Calculated properties

Compound, Space group, Case, Functional, Zirconium Bader net charge in the minimum-energy state [e], Magnetic moment of Zr in the lowest-energy state [μB], Ground-state relaxation volume [Å³], Closest Zr-W contact in the lowest-energy structure [Å]
W, No. 223, "vacancy-mediated migration of Zr, occupying the W lattice site, associated with a missing W atom", r2SCAN meta-GGA, 1.48, 0, -2.3, 2.76